Calculated properties

[DFT (PBEsol)] Ba2O8TeW in I-4, no. 82: conduction-band effective mass = 0.92 m₀
[WC] SrCaSn2O6 in Fm-3m: conduction-band effective mass = 0.18 m₀
[DFT (PBE)] F9FeGa2 in P-3m1, no. 164 (remark: doubtful): conduction-band effective mass = 6.83 m₀
[rVV10] MoSTe in Cm, sheet, 3 layers: conduction-band effective mass = 0.75 m₀
[SCAN] Pb2SnGeCl8 in P2/m: conduction-band effective mass = 0.52 m₀
[PBE+D3(BJ)] Bi4BrI3 in Cm, no. 8: conduction-band effective mass = 0.16 m₀
[WC] Ge2LuNbO8 in I-4m2, no. 119: conduction-band effective mass = 1.86 m₀
[DFT (PBEsol)] BrCl3Cs4 in Im-3m, no. 229: conduction-band effective mass = 0.32 m₀